Calculated properties

At the r2SCAN meta-GGA level, ordered Sc0.75Al0.25N (P2/m) shows a lattice parameter a of 5.417 angstrom, a unit cell dimension b of 3.117 angstrom and a unit-cell edge length c of 10.33 angstrom.

At the DFT-LDA level, Si replacing As (Si_As) in In2AlAs2Sb (I-4m2) (site fraction 1/10) (remark: doubtful: it includes the strain energy of another functional's geometry) shows a substitution energy of 1.46 eV.

At the MACE-MPA-0 (machine-learned potential) level, V2RuIrRh8 (C2/m) shows a polycrystalline transverse sound velocity of 3.462 km/s and an elastic-constant Debye temperature TD of 476.2 K.

At the DFT (PBEsol) level, HfPtPd2(001) (Cmcm) (thickness t = 4.6 Å) shows a surface formation energy of 1.88 J/m^2.

At the r2SCAN+SOC level, LaAgZn2(110) (Fm-3m) (thickness t = 7.2 Å) shows a surface formation energy of 0.89 J/m^2.

According to HISS, Mg replacing Ni (Mg_Ni) in NiSi (Pmmn) (site fraction 1/16) has an electronic density of states near the Fermi level (within about 0.4 eV) of 0.246 states/eV per atom.

At the r2SCAN meta-GGA level, the (11-20) surface of HgSnSe (P3m1) (8.3 Å film) shows a surface formation energy of 0.20 J/m^2.

At the evGW0@r2SCAN level, LaYCu2O2Te2 (P4mm) shows a calculated largest Eg near the Fermi energy of 1.945 eV and a calculated ε(lowest unoccupied) − ε(highest occupied) of 1.945 eV.

According to r2SCAN+D3(BJ), YAlCO(11-20) (P63mc) (thickness t = 5.1 Å) has a VBM depth below vacuum of 3.49 eV.

At the MACE-MPA-0 (machine-learned potential) level, Sn replacing Al (Sn_Al) in YAlGeO5 (Pbam) (site fraction 1/4) shows a substitution energy of 4.92 eV.

At the r2SCAN+SOC level, Cd replacing In (Cd_In) in Au6In (P4/mmm) (site fraction 1/4) (remark: doubtful: it includes the strain energy of another functional's geometry) shows a substitution energy of -0.13 eV.

At the r2SCAN+D4 level, the (11-20) surface of GaBNP (P3m1) (7.9 Å film) (remark: doubtful: it includes the strain energy of another functional's geometry) shows a surface formation energy of 1.31 J/m^2.